First-principles data

DFT-r2SCAN predicts that B on Mg's site next to Ti on Mg's site in MgO in Fm-3m (charge +3) (remark: such values missed their lab check, which had only other elements) has an average change in magnesium 2p binding energy from its perfect-crystal value for 2 atoms 3.6 Å from the defect center (initial-state approximation) of 1.29 eV and an initial-state Mg 2p core-level shift ΔEB with respect to the perfect crystal for the atom at 4.2 Å from the defect centre of 1.28 eV.